DFT results

Calculations on a Ta-for-Sn substitution in tetragonal CoSn2 (space group I4/mcm, no. 140) (1 in 16) with TM (remark: doubtful: it includes the strain energy of another functional's geometry) yield a substitution energy of 0.6 eV.

With HSE06 hybrid DFT, we obtain for a Si-for-Sn substitution (site 3 of 3) in triclinic Sn3Ge4 (space group P-1, no. 2) (1 in 12) (remark: doubtful: it includes the strain energy of another functional's geometry) a substitution energy of 0.2 eV.

With SCAN+rVV10, we obtain for a Sb-for-Si substitution (site 2 of 2) in tetragonal MgBeSi2As4 (space group I-4, no. 82) (1 in 16) (remark: doubtful: it includes the strain energy of another functional's geometry) a substitution energy of 1.4 eV.

With N12, we obtain for Ru substituting for Ta in Ba2BiTaO6 (space group C2/m) (1 in 4) (remark: doubtful: it includes the strain energy of another functional's geometry) a substitution energy of 7.3 eV.

With r2SCAN meta-GGA, we obtain for a Li-for-Pt substitution (site 2 of 2) in D024 TiPt3 (space group P6_3/mmc, no. 194) (1 in 24) a substitution energy of 0.2 eV.

Calculations on a P-for-S substitution in monoclinic La6SbTe3S2 (space group C2/m, no. 12) (1 in 6) with DFT (PBEsol) yield a substitution energy of 1.0 eV.

With HSE06 hybrid DFT, we obtain for a C-for-Se substitution (site 3 of 3) in wurtz-stannite MgCu2SiSe4 (1 in 16) (remark: doubtful: it includes the strain energy of another functional's geometry) a substitution energy of 4.6 eV.

Calculations on a Si-for-Ga substitution in trigonal GaGeO3 (space group P-31m, no. 162) (1 in 6) with MS2 (remark: doubtful: it includes the strain energy of another functional's geometry) yield a substitution energy of -0.3 eV.

With TM, we obtain for a Pd-for-Mo substitution (6-fold site) in tetragonal Mo3B2 (space group P4/mbm, no. 127) (1 in 18) (remark: doubtful: it includes the strain energy of another functional's geometry) a substitution energy of 1.8 eV.

Calculations on Zn substituting for Si in SrAgCuSi2 (space group I-4m2) (1 in 10) with r2SCAN meta-GGA yield a substitution energy of 0.5 eV.

With SevenNet-l3i5 (machine-learned potential), we obtain for a Ge-for-Al substitution (next to 8 Al and 4 V) in orthorhombic VAl2 (space group Fddd, no. 70) (1 in 32) a substitution energy of 0.1 eV.

Calculations on a Zn-for-Cd substitution in orthorhombic CdHg3S4 (space group Pmn2_1, no. 31) (1 in 4) with r2SCAN meta-GGA yield a substitution energy of -0.3 eV.

With DFT (PBEsol), we obtain for a S-for-F substitution (3-fold site) in rhombohedral LiSr3Be3B3O9F4 (space group R3m, no. 160) (1 in 8) a substitution energy of 6.9 eV.

Calculations on Au substituting for In in chalcopyrite AgInS2 (space group I-42d) (1 in 8) with vdW-DF-cx (remark: doubtful: it includes the strain energy of another functional's geometry) yield a substitution energy of 2.9 eV.

With r2SCAN meta-GGA, we obtain for a Sb-for-Cu substitution in orthorhombic CaCu2O3 (space group Pmmn, no. 59) (1 in 16) a substitution energy of -0.1 eV.

With r2SCAN+D3(BJ), we obtain for a Se-for-P substitution (site 4 of 7) in rhombohedral Al6BP7 (space group R3m, no. 160) (1 in 21) a substitution energy of 0.8 eV.